Computed values

Ge5As2Te8 (P-3m1), neutral Te-site vacancy / r2SCAN+rVV10 / ΔM_tot per vacancy 0.00 μ_B
NaAlS2 (I-42d) / r2SCAN / CB to CB+1 separation ΔE at the CBM k-point 0.25 eV / minimum splitting between the top two valence bands near the VBM 0.00 eV / smallest principal effective mass of holes 1.25 m₀ / maximum eigenvalue of the hole effective-mass tensor 2.09 m₀ / splitting between the spin-up and spin-down valence band maxima 0.00 eV / energy separation to the next band at the valence band maximum 0.37 eV
modderite (CoAs), (101) face / r2SCAN / E_vac − EF 5.13 eV
NiFe5O9 (P-1) / r2SCAN+U / V/N 10.0 Å³ per atom
Cs2NaGdHF5 (P3m1) / r2SCAN / density 4.75 g/cm3 / energy above the convex hull of competing phases 18 meV atom⁻¹ / atomization energy per atom 4.34 eV per atom
Ba4Zn4Ge19 (I-43m) / r2SCAN / net spin moment 0.00 Bohr magnetons per atom
Tb6N5 (R-3m), no spin / r2SCAN / density 9.27 g/cm3 / N(EF) 0.396 per eV per atom
CeNiGa (P-62m) / r2SCAN / density 8.29 g/cm3 / energy above the convex hull of competing phases -48 meV atom⁻¹ / atomization energy per atom 4.42 eV per atom / N(EF) 0.64 per eV per atom